Calculated properties

Task: estimate the PBEsol+D3 result for a B-on-Si substitution in monoclinic Cu2SiS3 (space group #9) (site fraction 1/6) (remark: doubtful: it includes the strain energy of another functional's geometry).
Answer: energy of substitution 0.67 eV

Q: What does PET-OMat-S (machine-learned potential) give for FeCo2Ni5 (space group #65)?
A: The mean atomic volume is 10.9 Å^3/atom.

Task: estimate the HSE06 result for a neutral Ga interstitial in In4Ga2N5As (space group P1) (24-atom cell, from the pure elements) (remark: doubtful: it includes the strain energy of another functional's geometry).
Answer: E_f 3.24 eV

Q: What does r2SCAN+rVV10 give for Zn substituting for Li (4-fold site) in K2Li3I5 (space group C2/m) (1 in 9)?
A: The net μ_spin per cell is 1 μ_B and the largest atomic spin magnetic moment is 0.420 μ_B.

Task: estimate the PBEsol result for an Ag-on-Au substitution (site 1 of 3) in Sr2Au4ZnAl3 (space group #21) (site fraction 1/12).
Answer: N(E) within ~0.4 eV of EF 0.500 states/eV per atom

Task: estimate the SCAN+rVV10 result for a (001)-oriented surface of wolframite-type gallium tantalate (space group #13) (12.4 Å thin film).
Answer: IP 7.23 eV

Q: What does HSE06 give for a Sr-on-Ba substitution in Ba2CdWO6 (space group #87) (site fraction 1/6)?
A: The energy of substitution is 0.27 eV.

Task: estimate the r2SCAN result for a (101)-oriented surface of CoNi2Ga3 (space group #123) (10.7 Å thin film).
Answer: electron work function 4.32 eV

Q: What does PBEsol+DMFT give for Mn3Ir3Co3Pb2Si (space group #44)?
A: The maximum dynamically screened moment of a d shell in the paramagnetic state is 3.658 μ_B and the max. instantaneous d moment is 3.793 μ_B.

Task: estimate the SOGGA result for a (10-10)-oriented surface of Sc3Zn4Si2 (space group #189) (5.6 Å thin film).
Answer: electron work function 3.44 eV

Q: What does PBEsol give for a neutral Cu vacancy (next to 10 Cu and 2 P) in Cu7P (space group #225) (32-site supercell)?
A: The N(E) within ~0.4 eV of EF is 0.298 states/eV per atom.

Q: What does PBEsol give for a (010)-oriented surface of Li5NBr2 (space group #71) (6.0 Å thin film)?
A: The average nearest-neighbour interatomic distance is 2.018 Å, the height difference between the highest and lowest nuclei in the film is 4.289 Å and the minimum atomic pair distance r_min is 1.846 Å.

Task: estimate the HISS result for a (001)-oriented surface of ScCu2Si (space group #63) (12.6 Å thin film).
Answer: N(E) within ~0.2 eV of EF 0.184 states/eV per atom

Task: estimate the PBEsol result for an Al-on-Fe substitution (site 1 of 4) in Fe9CoPt2 (space group #123) (site fraction 1/18).
Answer: energy of substitution -1.31 eV

Task: estimate the r2SCAN result for a thin film exposing the (100) face of LaRhSb2 (thickness: approx. 13 Å, indexing: ordered cell, substitution: Ce for outermost La).
Answer: magnetization M 0.14 μB/atom

Task: estimate the PBEsol result for a (100)-oriented surface of ordered Cd0.5Zn0.5O (space group #33) (11.8 Å thin film).
Answer: CBM depth below vacuum 5.22 eV

Q: What does r2SCAN give for Ca2TiIr3 (space group P63/mmc)?
A: The N(E) within ~0.4 eV of EF is 0.647 states/eV per atom.

Task: estimate the MACE-MPA-0 (machine-learned potential) result for a neutral Ta vacancy (site 1 of 2) in MgZrTa2O8 (space group #3) (supercell size: 24 atoms, reference: pure elements).
Answer: E_f 17.46 eV

Q: What does r2SCAN give for a neutral H interstitial in Ca2Pd3Au (space group R-3m) (24-atom cell)?
A: The maximum host-atom displacement Δr_max is 0.086 Å.

Task: estimate the r2SCAN+D3(BJ)-ATM result for In2Ga3As3Sb2 (space group #8).
Answer: mean atomic volume 27.0 Å^3/atom

Q: What does r2SCAN+rVV10 give for a (110)-oriented surface of CaPb (space group #123) (12.6 Å thin film) (remark: doubtful)?
A: The N(E) within ~0.2 eV of EF is 0.588 states/eV per atom.

Q: What does SOGGA give for a (110)-oriented surface of YAlSi (space group #109) (4.3 Å thin film)?
A: The electron work function is 3.78 eV.

Q: What does HSE06 give for a Sc-on-Lu substitution in LuO2 (space group #12) (site fraction 1/8) (remark: doubtful: it includes the strain energy of another functional's geometry)?
A: The energy of substitution is 0.16 eV.

Task: estimate the r2SCAN result for vanadium monoselenide (VSe) (space group #63).
Answer: unit-cell parameter a 3.840 Å, unit cell dimension b 6.374 Å and unit cell dimension c 6.031 Å

Task: estimate the r2SCAN+SOC result for a (101)-oriented surface of CaBi2F8 (space group #139) (10.0 Å thin film) (remark: doubtful: it includes the strain energy of another functional's geometry).
Answer: γ_surf 0.26 J/m2

Q: What does r2SCAN+SOC give for Y4SiSe3 (space group #139)?
A: The N(E) within ~0.2 eV of EF is 0.338 states/eV per atom.

Q: What does HISS give for an Al-on-Nb substitution in alpha-NbPd3 (site fraction 1/9)?
A: The N(E) within ~0.4 eV of EF is 0.312 states/eV per atom.

Q: What does r2SCAN give for a Ca-on-Sr substitution in Sr2AuCu3Sn4 (space group #21) (site fraction 1/6)?
A: The energy of substitution is 0.29 eV.

Task: estimate the LDA result for a W-on-Sn substitution (next to 6 Te) in ZrSnS2Te2 (space group #156) (site fraction 1/8).
Answer: N(E) within ~0.4 eV of EF 0.394 states/eV per atom

Task: estimate the r2SCAN result for a neutral Mn vacancy (6-fold site) in Mn3Al2B2 (space group #65) (supercell size: 35 atoms, reference: pure elements) (remark: doubtful).
Answer: E_f 1.09 eV

Task: estimate the r2SCAN+rVV10 result for Ti2MnIr2CoAl2 (space group P-4m2) (remark: doubtful: the run may have ended in a false, metastable or unconverged electronic or spin state).
Answer: N(E) within ~0.4 eV of EF 0.626 states/eV per atom, spin polarization near EF -11.33 % and largest atomic spin magnetic moment 2.865 μ_B

Task: estimate the HSE06 result for a P-on-S substitution in BaAg2SiSTe3 (space group #1) (site fraction 1/4) (remark: doubtful: it includes the strain energy of another functional's geometry).
Answer: energy of substitution 1.95 eV